compound  space group  case  theory  remark  result
triclinic C3 Cu2 S3  No. 2  Ge_C defect (site 3 of 3), 1 out of 12  r2SCAN+rVV10  doubtful: it includes the strain energy of another functional's geometry  ΔE_sub 2.32 eV
monoclinic Cl1 O2 Sb1 Sr1(010) slab  No. 11  6.2 Å thick  r2SCAN  -  E_vac − E_VBM 5.48 eV
hexagonal Mo3 S6 Se2 Ta1  No. 187  Cl_S defect (site 3 of 3), 1 out of 18  PET-MAD-S 1.6 (machine-learned potential)  doubtful: it includes the strain energy of another functional's geometry  ΔE_sub 0.48 eV
hexagonal In3 La10 Sb3  No. 189  -  vdW-DF-C09  -  near-Fermi-level density of states (DOS, window half-width ≈ 0.4 eV) 1.201 states/eV per atom
hexagonal Ca3 Ga3 Pt1 Sn2(10-10) slab  No. 189  12.5 Å thick  r2SCAN+SOC  -  work function φ 3.31 eV
tetragonal Cu2 Pt1 Rh1  No. 123  V_Pt (q = 0) defect, 32 atoms per supercell  r2SCAN  -  near-Fermi-level density of states (DOS, window half-width ≈ 0.4 eV) 1.282 states/eV per atom
orthorhombic Mo1 S8 Ta2 Zr1  No. 25  Mo_Ta (q = 0) defect (site 2 of 2), 24-atom supercell, referenced to the pure elements  PET-OMat-S (machine-learned potential)  doubtful: it includes the strain energy of another functional's geometry  formation energy E_f 0.67 eV
rhombohedral Al2 Au4 Cu1 Mg1(10-10) slab  No. 166  5.1 Å thick  vdW-DF-cx  doubtful: the cells may differ in a second way, such as a distortion that only some of them made, so their differences needn't come from the stated change  work function φ 4.34 eV